DFT results

[HSE06] Ba3NbAs3O (space group Pnma, no. 62): computed E_gap = 1.60 eV
[r2SCAN] Mg3Cu2Sn3 (space group Cmmm): magnetization M = 0.00 μB per atom
[r2SCAN+rVV10] Hf2BBi (space group R-3m, no. 166): formation energy = -0.54 eV per atom
[HSE06] Ca4Mg3H14 (space group P-62m, no. 189): computed minimum direct band gap = 4.29 eV
[HSE06] K2PtH6 (space group Fm-3m): computed minimum direct band gap = 5.07 eV
[r2SCAN] NaBiTe2 (space group R-3m), temperature: 600, carriers: holes, doping: 19: deformation potential E_def of the valence band = 1.6 eV, ε∞ (AMSET input) = 11.9
[r2SCAN] Li4Si (space group I4/m, no. 87): magnetization M = 0.00 μB per atom
[r2SCAN] Na3BH4 (space group I-4m2, no. 119): magnetization M = 0.00 μB per atom
[r2SCAN] Ca2TlIn3 (space group P3m1, no. 156): solar absorptance of a flat surface = 39 %, −ε′/ε″ (250 nm) = 1.09, reflectance at 250 nm = 58 %, visible light transmittance of a film 10 nm thick = 11 %
[r2SCAN, of the electrons alone, at long wavelengths] Tl2HgSnTe4 (space group I-42m, no. 121): optical anisotropy Δn = 0.295, RI = 3.710
[r2SCAN] Al2S3 (space group R-3c, no. 167): optical dielectric constant = 6.44, lowest zone-center optical phonon frequency = 174 cm⁻¹, maximum zone-center phonon frequency with LO-TO splitting = 487 cm⁻¹, average frequency of the IR-active modes = 285 cm⁻¹
[time-dependent LDA] TlSCl7 (space group P3): energy loss at the strongest EEL peak by time-dependent density functional theory = 19.8 eV
[r2SCAN] Ta5NiH4 (space group P-4m2) (remark: the magnetic order is undecided): magnetization M = 0.07 μB per atom
[HSE06 with spin-orbit coupling] Na2PtSe2 (space group Cmc21, no. 36): overall weight of one spin axis in the VB-edge spin texture with the HSE06 hybrid functional = 60 %, valley splitting Δv of the valence band edge at the HSE06 level = 0.000 meV
[r2SCAN+rVV10] AuTe2I (space group Pmma, no. 51): D_calc = 7.05 g/cm^3, energy relative to the most stable decomposition products = 56 meV/atom, cohesive energy = 2.64 eV per atom, DOS at the Fermi level = 0.13 per eV per atom
[r2SCAN] K2Li2HfTe4 (space group C2/m, no. 12): D_calc = 4.78 g/cm^3, energy relative to the most stable decomposition products = 2 meV/atom, cohesive energy = 3.45 eV per atom
[r2SCAN+rVV10] ThBeSi (space group P4/nmm, no. 129): formation energy = -0.38 eV per atom
[r2SCAN] Cs3GaTe3 (space group P63/m): maximum zone-center phonon frequency without the nonanalytic correction = 240 cm⁻¹, position of the strongest IR band = 240 cm⁻¹, strongest IR peak intensity normalized to the sum of all IR intensities = 57 %, integrated intensity of the strongest infrared band = 274 km/mol per formula unit, total IR intensity per unit volume = 1.21 km/mol per Å³
[r2SCAN] Ir3Si (space group I4/mcm, no. 140): magnetization M = 0.00 μB per atom
[r2SCAN+rVV10] Si2ClF3 (space group Cm): D_calc = 2.14 g/cm^3, energy relative to the most stable decomposition products = 189 meV/atom, cohesive energy = 4.52 eV per atom
[r2SCAN] LiMgSCl (space group P4/nmm): D_calc = 2.37 g/cm^3, energy relative to the most stable decomposition products = 18 meV/atom
[r2SCAN] Cs2CaZnF6 (space group Fm-3m, no. 225): computed minimum direct band gap = 7.04 eV
[PBE] NaSiP (space group R3m, no. 160): effective mass of electrons = 0.30 mₑ
[r2SCAN+rVV10] TaNS (space group R-3m): V/N = 15.5 Å³/atom